Simulation summary

K2TbNpO6 [Fm-3m]; r²SCAN (remark: 4f levels left out); formation energy with spin-orbit coupling: -2.911 eV/atom
1T-PtS2 [P-3m1], N on S's site; HSE; transition level above valence band (0/-1): 0.89 eV; transition level below conduction band (0/-1): 0.33 eV
triclinic CrVMoO7 [P-1, No. 2], at 300 K; r2SCAN+U; four phonon percent of heat carrying phonons scattering: 11; tunnelling percent of conductivity: 12
orthorhombic HfZr2Ir2PdAl3 [Amm2, No. 38], 193Ir Mössbauer spectrum; r²SCAN; quadrupole splitting (Ir): 6.83 mm/s; field gradient Vzz (Ir): 44.3 ×10²¹ V/m²; field gradient's asymmetry (Ir): 0.02
InP3 on top of Ga2AsP(001); r²SCAN; interface energy: 0.65 J/m²
double perovskite La2ZnIrO6; r²SCAN; field gradient Vzz (Ir): -27.0 ×10²¹ V/m²; field gradient's asymmetry (Ir): 0.16; quadrupole coupling size (Ir): 533 MHz; highest NQR line (Ir): 268 MHz
Ni2B on top of H-terminated diamond(001); r²SCAN; interface energy: 2.55 J/m²
Bi2Te2Se on In2Se3-tet; r2SCAN+rVV10; interface dipole: -0.004 eV
Cmc21 Bi2GeO5(100) on Cmcm La3TaO7(100); r2SCAN+rVV10; interface dipole: 2.52 eV
MgIn2SnAs4 [I-42m]; r2SCAN+rVV10; rms displacement at 298 K (As, c): 0.105 Å; rms displacement at 298 K (As, perpendicular to c): 0.105 Å
Ti(10-11)–ML SnS interface; r2SCAN+rVV10 (remark: the sheet didn't stay whole); spacing: 1.423 Å
Sc3FeCo2 [P4/mmm]; r2SCAN + spin-orbit coupling; orbital moments (spins along c, Fe): 0.078 μB; orbital moments (spins along a, Fe): 0.067 μB
orthorhombic La2RhIrSn4 [Amm2, No. 38]; r²SCAN; field gradient Vzz (Ir): -1.42 ×10²¹ V/m²; field gradient's asymmetry (Ir): 0.44; quadrupole coupling size (Ir): 28.1 MHz; highest NQR line (Ir): 14.5 MHz
tetragonal In9Sn2Bi [P4/mmm, No. 123]; r²SCAN; energy above hull: 87 meV/atom
trigonal MoCr3Ga2C2 [P3m1, No. 156]; r²SCAN; Curie temperature: 427 K; Curie Weiss temperature: -28 K; spin wave stiffness: 440 meV Å²; exchange stiffness: 3.0 pJ/m
orthorhombic CaAuAl4 [Cmcm, No. 63]; r²SCAN; field gradient Vzz (Au): 4.38 ×10²¹ V/m²; field gradient's asymmetry (Au): 0.91
6H-carborundum [P6_3mc, No. 186]; r²SCAN (remark: signs depend on the cell's orientation); electrons' part of the Pockels coefficient (r33): 0.95 pm/V
Ru on top of Ga2AsSb(110); r²SCAN; interface energy: 0.86 J/m²
AuRhSnSe3 [Cmcm], 197Au Mössbauer spectrum; r²SCAN; quadrupole splitting (Au): -3.35 mm/s; field gradient Vzz (Au): -31.2 ×10²¹ V/m²; field gradient's asymmetry (Au): 0.28
orthorhombic La3AuGe3 [Imm2, No. 44], 197Au Mössbauer spectrum; r²SCAN; quadrupole splitting (Au): 3.22 mm/s; field gradient Vzz (Au): 30.3 ×10²¹ V/m²; field gradient's asymmetry (Au): 0.13
rhombohedral BaCeO3 [R-3c], electrons; HSE06 + spin-orbit coupling (remark: The electrons are so heavy that they may hop rather than move in bands, which the calculation assumes); Seebeck coefficient at 600 K (doping 1e+18 per cm³): -846 μV/K; Seebeck coefficient at 600 K (doping 1e+19 per cm³): -648 μV/K; Seebeck coefficient at 600 K (doping 1e+20 per cm³): -450 μV/K; Seebeck coefficient at 600 K (doping 1e+21 per cm³): -253 μV/K
tetragonal plutonium diselenide (PuSe2) [P4/nmm, No. 129]; r²SCAN; daylight through a 10 nm film: 57 %
rhombohedral GeTe(11-20)/AlInAs2(001) [zincblende (100)] stack; r2SCAN+rVV10 with HSE06 band edges (remark: this method missed its lab check); valence offset (film less substrate): 0.58 eV
orthorhombic Y3Mg2Ir2PdZn [Amm2, No. 38]; r²SCAN; field gradient Vzz (Ir): 18.0 ×10²¹ V/m²; field gradient's asymmetry (Ir): 0.54
orthorhombic Ca2IrO4 [Pbca, No. 61]; r²SCAN; field gradient Vzz (Ir): -18.8 ×10²¹ V/m²; field gradient's asymmetry (Ir): 0.62
triclinic CoRhF6 [P-1, No. 2]; HSE; sizes of the largest moments within atomic spheres (Co): 2.64 μB; sizes of the largest moments within atomic spheres (Rh): 0.60 μB
rhombohedral CsTeF6 [R-3m, No. 166]; r²SCAN; energy above hull: 70 meV/atom; cohesive energy: 3.43 eV/atom; density: 3.98 g/cm³; formation energy with spin-orbit coupling: -2.392 eV/atom
NiGe on top of In2AsP(001); r2SCAN with HSE06 band edges (remark: this method failed a lab check: a barrier's change between two contacts on one III–V crystal; this method failed a lab check: a barrier's change between two nitrides or other such compounds on Si or Ge); electron barrier: -0.02 eV
Sc7Sn3C2 [Cmmm]; r²SCAN; elastic constant (C44): 22.4 GPa
tetragonal Hf2Ag3Au [P4mm, No. 99], 197Au Mössbauer spectrum; r²SCAN; quadrupole splitting (Au): -0.72 mm/s; field gradient Vzz (Au): -6.80 ×10²¹ V/m²; field gradient's asymmetry (Au): 0.00
tetragonal Sr2PtN2 [I4/mmm, No. 139]; r2SCAN shifted to the HSE06 gap; onset of direct absorption at 1 per μm: 1.49 eV
tetragonal SrIrGa6 [P4/mmm, No. 123], 193Ir Mössbauer spectrum; r²SCAN; quadrupole splitting (Ir): 0.58 mm/s; field gradient Vzz (Ir): 3.73 ×10²¹ V/m²; field gradient's asymmetry (Ir): 0.00